First-principles data

Task: estimate the SevenNet-l3i5 (machine-learned potential) result for MnFeGe (Pmmn).
Answer: V/N 12.9 Å³/atom

Task: estimate the PBEsol result for a CuAl2-type Cr2B(101) slab (11.4 Å thick film).
Answer: N(E) within ~0.2 eV of E_F 0.951 states/eV per atom

Q: What does vdW-DF give for orthorhombic NbMoS2Se2 (Imm2)?
A: The N(E) within ~0.4 eV of E_F is 0.379 states/eV per atom.

Q: What does PBEsol give for Zn substituting for As (next to 4 Y and 2 Zr) in Y3ZrAs4 (Cmmm) (1 in 16)?
A: The substitution energy E_sub is 2.75 eV.

Q: What does r2SCAN+rVV10 give for a Pb atom occupying an Al lattice site in monoclinic Ca3Al2P4 (C2/c) (substitution level 1/8) (remark: doubtful: it includes the strain energy of another functional's geometry)?
A: The substitution energy E_sub is 3.10 eV.

Task: estimate the vdW-DF-cx result for an orthorhombic ordered Sc0.6Ga0.2Al0.2N(010) slab (Imm2) (8.8 Å thick film) (remark: doubtful: it includes the strain energy of another functional's geometry).
Answer: surface energy σ 1.41 J m-2

Q: What does LDA give for monoclinic Ca2RuIrO6 (C2/m)?
A: The magnetic moment is 0.04 μB/atom.

Task: estimate the r2SCAN+D3(BJ)-ATM+SOC result for monoclinic Hf3PTe3 (P21/m).
Answer: N(E) within ~0.4 eV of E_F 0.350 states/eV per atom

Q: What does r2SCAN give for cubic Na2MnH6 (Fm-3m)?
A: The harmonic mean of the directional hole effective masses is 1.101 m_e, the VRH shear modulus G is 15.50 GPa, the Young's modulus E in the Hill approximation is 38.11 GPa, the single-crystal elastic constant C11 is 42.84 GPa, the single-crystal elastic constant C12 is 13.74 GPa and the single-crystal elastic constant C44 is 16.17 GPa.

Q: What does rSCAN give for trigonal Ba2Ca7 (P-31m) (remark: doubtful: it includes the strain energy of another functional's geometry)?
A: The ΔH_f is 0.04 eV/atom.

Q: What does r2SCAN give for a cubic Au12Ge(001) slab (Im-3) (7.7 Å thick film)?
A: The mean nearest-neighbour (NN) spacing is 2.698 Å, the slab thickness d between the centres of the outermost atoms is 7.244 Å and the closest atom–atom distance is 2.575 Å.

Q: What does r2SCAN+D3(BJ) give for a Cl atom occupying an O lattice site in rhombohedral Cs3MoO3F3 (R3) (substitution level 1/9) (remark: doubtful: differences from other cells or methods may come from unequal k-meshes, smearings or other settings)?
A: The highest spin moment of any atom is 0.491 μB.